First-principles data

H-covered Si(001)-2×1, strained by −3.0% in its plane, reaction Si3H8(g) + H* → SiH3* + Si2H6(g) (exchange with a surface group; the molecule's Si atom gives one of its own H atoms to the leaving group, and takes the surface's) at a surface Si atom, lateral cell area of 2.22 nm² | transition-state theory on rev-vdW-DF2//r2SCAN+rVV10 (remark: not checked against measurements; a higher saddle may lie on the way; a lower path may exist) | log10 of the rate in s⁻¹ per unoccupied site for gas-phase reactant at 1 Torr crossing the barrier at 400 °C -9.1 | log10 of the rate in s⁻¹ per unoccupied site for gas-phase reactant at 1 Torr crossing the barrier at 600 °C -6.6 | log10 of the rate in s⁻¹ per unoccupied site for gas-phase reactant at 1 Torr crossing the barrier at 800 °C -5.0 | log10 of the rate in s⁻¹ per unoccupied site for gas-phase reactant at 1 Torr crossing the barrier at 1000 °C -3.9 | base-10 logarithm of the rate constant (s⁻¹) at 400 °C, with the adsorbed state as the initial state 0.1 | base-10 logarithm of the rate constant (s⁻¹) at 600 °C, with the adsorbed state as the initial state 3.1
OH-terminated α-cristobalite SiO2(101), 4.9 single SiOH/nm², reaction O-HfCl3* + Me2NNH2 → O-HfCl2(NHNMe2)* + HCl (co-reactant's ligand exchange; following O-H* + HfCl4 → O-HfCl3* + HCl; the grafted Hf is bonded to one O and one OH of the surface), lateral cell area of 1.63 nm² | transition-state theory on HSE06-D3(BJ)//r2SCAN+rVV10 (remark: r2SCAN+rVV10 missed its lab check on barriers; a barrierless path may exist; a lower path may exist; the products lie above the transition state; the saddle may be that of another motion) | log10 of the rate in s⁻¹ per unoccupied site for gas-phase reactant at 1 Torr crossing the barrier at 200 °C 3.0 | log10 of the rate in s⁻¹ per unoccupied site for gas-phase reactant at 1 Torr crossing the barrier at 300 °C 2.7 | log10 of the rate in s⁻¹ per unoccupied site for gas-phase reactant at 1 Torr crossing the barrier at 400 °C 2.5 | base-10 logarithm of the rate constant (s⁻¹) at 100 °C, with the adsorbed state as the initial state 2.0 | base-10 logarithm of the rate constant (s⁻¹) at 200 °C, with the adsorbed state as the initial state 4.6 | base-10 logarithm of the rate constant (s⁻¹) at 300 °C, with the adsorbed state as the initial state 6.3